Computed values

With r²SCAN+rVV10, we obtain for the band of the O-H stretch of hydrogen-bonded OH bonded to Si (the higher in wavenumber of 2 such; one mode per cell) at the reacting site after the step O-SiMe3* + SiH2(NEt2)2 → O-SiH2(NEt2)* + SiMe3(NEt2) (earlier: SiMe3(NMe2) binds at O-H and loses NMe2 as HNMe2) on α-cristobalite SiO2(101) with 4.9 single silanols per nm² (1.6 nm² cell) (remark: such values missed their lab check in r2SCAN+rVV10; the product may have lower forms) a harmonic frequency ω of 3560 cm^-1 and a harmonic freq. (deuterated, H → D) of 2594 cm^-1.